Ga migration along the Σ9 (221)[1-10] symmetrical tilt grain boundary in fcc Au was studied in r2SCAN (remark: this method missed its lab check), where its ΔE for moving the solute from its most stable bulk Au site to the segregation site (negative = downhill) equals -0.34 eV.